Simulation summary

When a vacant O site with 2 hydrogen atoms introduced, located close to where amorphous Al2O3 meets the (001) face of bixbyite In2O3 (2.4 Å from interface 1, on the bixbyite In2O3 side) is calculated with DFT-HSE06 (remark: one site in one model; the passivant doesn't stay bonded at the defect; a nearby site is lower; a lower state of another sort isn't counted; its depth differs with its charge; this method missed its lab check), the transition level above valence band of bixbyite In2O3 (+4/+2) is 2.08 eV. When boron in an interstitial position in rutile GeO2 (lowest-energy state along the hop path) is calculated with DFT-r2SCAN (remark: not checked against measurements), the relaxation volume (charge +3, Fermi level at the valence band top) is 9.1 Å³ and the relaxation volume (charge +3, Fermi level at the conduction band bottom) is 33.8 Å³. We ran DFT-r2SCAN on O on P's site in zinc-blende InP (space group F-43m) (in its lowest form at each charge) and found that its transition level above valence band (+1/0) is 0.86 eV, its pressure coefficient of the transition level's height above the valence band (+1/0) is 4 meV/GPa and its pressure coefficient of the transition level's depth below the conduction band (+1/0) is 81 meV/GPa. When the reaction GeCl4(g) → GeCl3* + Cl* (dissociative adsorption) at two neighbouring top atoms (bare Si and bare Si) on otherwise hydrogen-covered silicon (111) surface (A = 1.15 nm² per surface cell) is calculated with r2SCAN+rVV10 (remark: not checked against measurements), the adsorption energy before reaction (negative if bound) is -0.39 eV and the reaction energy (from the separated reactants to the product) is -3.25 eV.